DFT results

SrMgCu$_{10}$ [No. 47], neutral point defect V$_{\mathrm{Cu}}$ (site 2 of 5), 24-atom supercell, elemental reference states
functional: OFR2
remark: doubtful: it includes the strain energy of another functional's geometry
formation energy: 1.09 eV